Simulation summary

BaIn$_{2}$Ge$_{2}$ (P-3m1) was studied in DFT-r2SCAN, where its E$_{f}$ equals -0.45 eV atom⁻¹.
Within r2SCAN+rVV10, PdIn$_{31}$Sn$_{16}$Se$_{16}$ (P2) is found to have a net magnetization of 0.00 Bohr magnetons per atom.
ZrFeIr (Imma) was studied in DFT-r2SCAN, where its bulk modulus B$_{0}$ equals 198 GPa.
Sc$_{5}$Pt$_{6}$Cd (Immm) (vacancy: Pt1) was studied in r2SCAN, with the LDA for the positron, unrelaxed (remark: may be much too long), where its positron lifetime with Pt1 missing equals 242 ps.
Within DFT-r2SCAN, PdSi$_{26}$C$_{27}$ (311) (F-43m) is found to have a surface formation energy of 3.53 J m⁻².
Within DFT-r2SCAN, HfTa$_{3}$C$_{4}$ (R-3m) is found to have a rigidity modulus of 227 GPa and a Young's modulus of elasticity of 550 GPa.
Within DFT-HSE06, BiSb$_{3}$S$_{6}$ (P2$_{1}$/m) is found to have a computed lowest direct bandgap of 1.51 eV.
Within GW (G0W0 from r2SCAN), Mg15SnSe8S8 (Fmm2) (start: r²SCAN) is found to have a computed bandgap of 3.00 eV.
Pt$_{2}$Te (P6$_{3}$/mmc) was studied in DFT-r2SCAN, where its rigidity modulus equals 48 GPa and its Young's modulus of elasticity equals 132 GPa.
SrCdGe (Pnma) was studied in DFT-r2SCAN, where its theoretical density equals 5.89 g/cm^3, its signed distance to the hull of all other phases (positive above) equals -36 meV per atom, its crystal binding energy relative to isolated atoms equals 2.81 eV atom⁻¹ and its Fermi-level density of states equals 0.09 per eV per atom.
CaVO$_{2}$ (10-14) (R-3m) was studied in DFT-r2SCAN (remark: with the H2O split), where its H$_{2}$O adsorption energy at a metal or metalloid cation site equals -1.04 eV and its E$_{ads}$(H$_{2}$O) − E$_{ads}$(NH$_{3}$) on a metal or metalloid ion equals -0.27 eV.
Zr$_{2}$Ta$_{3}$Si$_{4}$ (100) (P2$_{1}$/c) was studied in RPBE (remark: on (100), next to Si, Ta and Zr), where its DFT-RPBE energy of side-by-side H$_{2}$ dissociation products equals -0.56 eV.
Within DFT-HSE06, ordered K$_{0.5}$Li$_{0.5}$Te (C2) is found to have a computed lowest direct bandgap of 1.14 eV and a computed energy gap including spin-orbit interaction of 0.94 eV.
Within DFT-r2SCAN, V$_{5}$Si$_{2}$B (I4/mcm) (remark: the magnetic order is undecided) is found to have a net magnetization of 0.00 Bohr magnetons per atom.
wurtz-stannite AgCd$_{2}$GaS$_{4}$ was studied in the study of doping limits (r2SCAN, against HSE06's band edges), where its E$_{pin}$(p-type) − E$_{VBM}$ equals 0.70 eV and its n-type dopability limit below the conduction-band minimum (CBM) equals 0.25 eV.
BiZr2O2 (I4/mmm) was studied in DFT-r2SCAN, where its E$_{f}$ equals -2.38 eV atom⁻¹.
Within DFT-r2SCAN, ErCoGe$_{2}$ (Cmcm) is found to have a theoretical density of 8.99 g/cm^3, a signed distance to the hull of all other phases (positive above) of 26 meV per atom and a Fermi-level density of states of 0.41 per eV per atom.
Within DFT-r2SCAN, CaCe$_{2}$B$_{2}$N$_{4}$ (Immm) is found to have an E$_{f}$ of -1.48 eV atom⁻¹.
Within r2SCAN+rVV10 with the RPA's correction, a neutral Ag vacancy in ordered AgGaTe$_{0.5}$S$_{1.5}$ (C2) is found to have a RPA-corrected silver vacancy formation energy of 0.97 eV.
Within DFT-r2SCAN, AlSiCN (Pmn2$_{1}$) is found to have a computed bandgap of 3.47 eV.
Ba$_{5}$Sb$_{2}$O$_{2}$ (100) (Ima2) was studied in DFT-r2SCAN, where its surface formation energy equals 0.41 J m⁻².
Within DFT-r2SCAN, Li$_{3}$Nb$_{4}$VO$_{12}$ (P1) is found to have a theoretical density of 4.94 g/cm^3, a signed distance to the hull of all other phases (positive above) of 30 meV per atom, a crystal binding energy relative to isolated atoms of 6.20 eV atom⁻¹ and a Fermi-level density of states of 0.18 per eV per atom.
Within DFT-r2SCAN, FeCo$_{2}$B (Pnma) is found to have a theoretical density of 8.05 g/cm^3, a signed distance to the hull of all other phases (positive above) of 74 meV per atom, a crystal binding energy relative to isolated atoms of 5.26 eV atom⁻¹ and a Fermi-level density of states of 0.59 per eV per atom.
LiUF$_{5}$ (110) (I4$_{1}$/a) was studied in r2SCAN+rVV10, where its surface formation energy equals 0.54 J m⁻².